Computed values

wurtzite AlN (P63mc), S on N's site next to Si on Al's site, charge +1, spin 1/2, about Cs symmetry, nucleus: Al with 4 N at 1.88 to 1.91 Å, 3.17 Å from the atom with the most spin, mean of 2 alike
functional: r2SCAN on HSE06 geometries
²⁷Al quadrupolar coupling constant: 2.26 MHz
N↑ − N↓ in the atom's Voronoi cell: 0.011 electrons

sapphire (Al2O3), germanium at the aluminum position adjacent to calcium at the aluminum position (Ge_Al–Ca_Al), charge +1, spin 1/2, about C1 symmetry, nucleus: Al with 6 O at 1.80 to 2.18 Å, 2.18 Å from the atom with the most spin
functional: r2SCAN on HSE06 geometries
²⁷Al quadrupolar coupling constant: -6.75 MHz
N↑ − N↓ in the atom's Voronoi cell: -0.005 electrons